| formula | case | method | single-atom (Einstein) wavenumber (stiffest axis, with all other atoms held) [cm-1] | single-atom (Einstein) wavenumber (middle axis, with all other atoms held) [cm-1] | single-atom (Einstein) wavenumber (softest axis, with all other atoms held) [cm-1] |
|---|---|---|---|---|---|
| 4H-SiC | complex of Cl replacing C and As replacing Si (ClC–AsSi), 4H polytype, charge +2, Cs symmetry, atom: the defect's Cl, with 3 Si and 1 As as neighbours | r2SCAN | 304 | 302 | 283 |